Simulation summary

| crystal | functional | result |
|---|---|---|
| a single Ni adatom on monolayer 1T-HfSe2 | r2SCAN+rVV10 | adatom–Se bond length (shortest) at the lowest-barrier diffusion transition state 2.20 Å; vertical distance above the clean surface's outermost atom at the saddle of the minimum-barrier hop 0.20 Å; Bader charge at the transition state for the most favourable hop 0.02 e; adatom spin moment magnitude (Hirshfeld) at the lowest-barrier hopping saddle point 0.00 μ_B |
| a single Y adatom on monolayer WSe2 | r2SCAN+rVV10 | nearest-neighbor Se distance at the lowest-energy site 2.79 Å; adatom z coordinate at its ground-state site, with the clean surface's topmost atom at z = 0 2.03 Å; Bader partial charge at the energetically preferred site 0.99 e; unsigned Hirshfeld spin moment of the adatom in its ground-state adsorption site 1.53 μ_B |